First-principles data

1. hexagonal GaN, K-on-Ga substitution, charge +1, spin 3/2, about Cs symmetry, nucleus: Ga with 4 N at 1.93 to 1.95 Å, 1.95 Å from the atom with the most spin: HSE (remark: a state with opposed spins is lower; the ground state is unsure; the isotropic part lacks core polarization) gallium-69 hyperfine parameter along the principal axis of weakest coupling -29.1 MHz, middle principal value of A(⁶⁹Ga) by magnitude -29.6 MHz, gallium-69 hyperfine parameter along the principal axis of strongest coupling -30.4 MHz